Computed values

At the LDA level, CsO$_3$Ta [Cmmm] shows an electron effective mass of 0.45 m0.
At the r2SCAN+D3(BJ) level, HfIrLiSn [F-43m] shows an electron effective mass of 5.38 m0.
At the mBJ level, PdPtTe2O6 [P-1] shows an electron effective mass of 0.94 m0.
According to PBEsol, B$_2$FeInO$_6$ [R-3] (remark: not the ground state; doubtful) has an electron effective mass of 3.18 m0.
According to SOGGA, BaCa$_2$S$_8$Sr [P2] has an electron effective mass of 0.59 m0.
At the LDA level, Ir$_2$P$_2$STe [P2$_1$] shows an electron effective mass of 0.56 m0.
According to r2SCAN, BaMg$_2$Sb$_4$Sr$_3$ [Cm] has an electron effective mass of 0.34 m0.
According to AM05, Mg$_6$Se$_3$Te$_4$Zn [R3m] has an electron effective mass of 0.17 m0.
According to rMS-RPBEl, As$_2$Au$_6$O$_6$SSe [R3] (remark: doubtful) has an electron effective mass of 0.93 m0.
According to mBEEF, AgAlSeTe [Cc] has an electron effective mass of 0.16 m0.
At the r2SCAN+D3(BJ) level, PtSSe$_3$Te$_2$Zr$_2$ [Cm] (remark: doubtful) shows an electron effective mass of 1.67 m0.
At the LDA level, CdGe3I8 [R-3m] shows an electron effective mass of 0.30 m0.
According to PBEsol, KN$_3$ [R-3m] has an electron effective mass of 1.09 m0.
According to r2SCAN, GaLiSe$_2$ [P-4m2] has an electron effective mass of 0.19 m0.
At the r2SCAN+D3(BJ) level, Br$_3$ClH$_3$I$_2$Y$_3$ [Cm] (remark: doubtful) shows an electron effective mass of 1.07 m0.
According to PBEsol, Br$_3$Cs$_2$IPb [I4mm] has an electron effective mass of 0.25 m0.
According to LDA, CsKTeBr4I2 [I-4m2] has an electron effective mass of 0.34 m0.
According to LDA, K2NaSc3Se6 [Cm] (remark: doubtful) has an electron effective mass of 0.80 m0.
At the PBEsol level, BaLu$_2$S$_4$ [Fd-3m] shows an electron effective mass of 0.50 m0.
According to PBEsol, BaCsH$_6$Ir [F-43m] (remark: doubtful) has an electron effective mass of 1.23 m0.
According to r2SCAN+D3(BJ), ordered In$_{0.75}$Ga$_{0.25}$Se [R3m] has an electron effective mass of 0.12 m0.
At the TASK level, AlAs$_2$B$_2$P [Imm2] shows an electron effective mass of 0.35 m0.
According to PBEsol, Al$_2$SSe$_2$ [Cm] has an electron effective mass of 0.38 m0.
At the r2SCAN+D3(BJ)-ATM level, O$_{16}$Sc$_5$Sr$_4$Y$_3$ [Pm] shows an electron effective mass of 0.87 m0.
According to PBEsol, ordered Cd$_{0.8}$Zn$_{0.2}$Te [I-4m2] has an electron effective mass of 0.06 m0.
At the PBEsol level, ordered Mg$_{0.5}$Hg$_{0.5}$O [R-3m] shows an electron effective mass of 0.42 m0.
According to HSE06, AlAsPSc [R3m] has an electron effective mass of 1.17 m0.
At the PBEsol level, ordered Mg$_{0.2}$Zn$_{0.8}$Te [I-4m2] shows an electron effective mass of 0.10 m0.
According to WC, ordered Sr$_{0.8}$Ca$_{0.2}$S [I4/mmm] (remark: doubtful) has an electron effective mass of 0.39 m0.
At the HSE06 level, AgInO$_8$S$_2$ [C2/m] shows an electron effective mass of 0.50 m0.
According to PBEsol, CHgN$_2$ [I-42d] has an electron effective mass of 0.63 m0.
At the WC level, Hf2N2Se [Immm] (remark: doubtful) shows an electron effective mass of 0.40 m0.